DFT results

K2SrP4O12 (I-4) / DFT-PBEsol / fraction of the positive thermal expansion canceled by negative-Grüneisen modes at room temperature (PBEsol): 0.0 %
Ba2AuBi (Fm-3m) / DFT-PBEsol / fraction of the positive thermal expansion canceled by negative-Grüneisen modes at room temperature (PBEsol): 0.0 %